{"formula": "Sc-site S at the [001] symmetric tilt Σ5 (310) boundary in the L1₂ intermetallic Al3Sc", "case": "Γ = 1/1.06 atoms/nm²", "xc": "RPBE", "remark": "not checked against measurements; the solute relaxes over 1 Å off that site", "energy change on moving the solute from a substitutional site in bulk Al3Sc to the most stable segregation site [eV]": -1.52}